Calculated properties

compound, space group, system, theory, remark, result
V2Si2O9, P-3m1, -, DFT (PBE), -, D_calc 2.16 g/cm³; cohesive energy E_c 6.20 eV per atom
SrLaO2Cl, Cmcm, -, r²SCAN+D3, -, net magnetization 0.00 Bohr magnetons per atom
potassium hexachloromolybdate(IV), C2/m, -, r²SCAN+U+rVV10, -, net magnetization 0.00 Bohr magnetons per atom
Pd4S, P-421c, -, DFT (r2SCAN), -, volume 14.9 Å³ per atom
GaPH3Cl3, P6_3mc, -, r²SCAN+D4, -, formation energy per atom -0.75 eV per atom
ZnSb2Te4, Fd-3m, -, DFT (r2SCAN), -, net magnetization 0.00 Bohr magnetons per atom
tricalcium tungstate, P2_1/c, -, DFT (r2SCAN), -, net magnetization 0.00 Bohr magnetons per atom
CsTlOF2, Cmcm, -, hybrid DFT (HSE06), -, calculated lowest direct bandgap 4.27 eV; D_calc 5.58 g/cm³
Sr4FeO5, Pmmm, -, r²SCAN+U+rVV10, -, calculated lowest direct bandgap 1.53 eV
Ir2TaSi, Pnma, -, DFT (r2SCAN), -, formation energy per atom -0.69 eV per atom
L12 HoAl3, -, -, DFT (PBE), 4f levels left out, calculated bandgap 0.00 eV
ZnHfF6, P312, -, hybrid DFT (HSE06), -, calculated lowest direct bandgap 8.98 eV
Pt2GaI7, I41, -, r²SCAN+D4, -, net magnetization 0.00 Bohr magnetons per atom
Rb3AuPb4, Pmmn, -, r²SCAN+rVV10, -, D_calc 6.68 g/cm³; signed distance to the hull of all other phases (positive above) -18 meV per atom; cohesive energy E_c 2.67 eV per atom
Co8Ni3Cu3, P4/mmm, -, DFT (r2SCAN), the magnetic order is undecided, net magnetization 1.22 Bohr magnetons per atom
RhTaO4, Imma, -, DFT (r2SCAN), -, calculated bandgap 0.91 eV
potassium hexafluorochromate(IV), P-3m1, -, r²SCAN+rVV10, the magnetic order is undecided, net magnetization 0.22 Bohr magnetons per atom
infinite-layer SrCuO2, -, -, hybrid DFT (HSE06), -, maximum on-site magnetic moment 0.64 μB; μ_0M_s 0.00 T
PdPtBr4, P-4n2, no spin, r²SCAN+rVV10, -, formation energy per atom -0.30 eV per atom
LiMgAuSn, F-43m, nonmagnetic calculation, DFT (r2SCAN), -, formation energy per atom -0.42 eV per atom
AgBaLaTe3, Cmcm, -, DFT (PBE), -, volume 35.1 Å³ per atom
MgZrFeSn, F-43m, -, hybrid DFT (HSE06), -, calculated bandgap 0.00 eV
Mg2Co5BeB2, P4/mbm, -, DFT (r2SCAN), -, formation energy per atom -0.12 eV per atom
TiBAsO6, P2, -, hybrid DFT (HSE06), -, calculated lowest direct bandgap 5.66 eV; D_calc 3.32 g/cm³; signed distance to the hull of all other phases (positive above) 42 meV per atom
LuNi2Si, P63/mmc, -, DFT (r2SCAN), -, net magnetization 0.00 Bohr magnetons per atom
PbGePo2, R3m, -, r²SCAN+rVV10, -, formation energy per atom -0.09 eV per atom
cubic Mn2NiGa, -, -, DFT (r2SCAN), -, D_calc 7.64 g/cm³; cohesive energy E_c 3.74 eV per atom; DOS(E_F) 0.49 per eV per atom
Mn3InB, Pm-3m, "double counting: fixed, kelvin: 600", "PBEsol+DMFT at 600 K with a fixed double counting, paramagnetic", -, DMFT gap in the paramagnetic phase 0.0 eV; largest PM-state long-lived site magnetic moment along one axis calculated with DMFT 3.0 μB; highest DMFT-calculated instantaneous local moment along the quantization axis 3.28 μB
CeCoSi3, I4mm, -, DFT (r2SCAN), -, D_calc 5.87 g/cm³; signed distance to the hull of all other phases (positive above) -29 meV per atom; cohesive energy E_c 5.19 eV per atom; DOS(E_F) 0.58 per eV per atom
K6OSeI2, Fm-3m, -, DFT (r2SCAN), -, formation energy per atom -1.39 eV per atom
ThCu2P2, P-3m1, -, DFT (r2SCAN), -, D_calc 7.74 g/cm³; signed distance to the hull of all other phases (positive above) 27 meV per atom; cohesive energy E_c 4.98 eV per atom
Ca4PNCl2, R-3m, -, r²SCAN+rVV10, -, net magnetization 0.00 Bohr magnetons per atom